DFT results

r2SCAN+rVV10 gives O substituting for Se in antimonselite (Sb2Se3) (on the 4c site with 3 Sb neighbours at a mean 2.76 Å) a Bader charge of the O atom (defect charge 0) of -1.24 e.

r2SCAN+rVV10 gives O on Se's site in MgZnSe2 [P-4m2] (an ordered alloy) a Bader charge of the O atom (defect charge 0) of -1.52 e.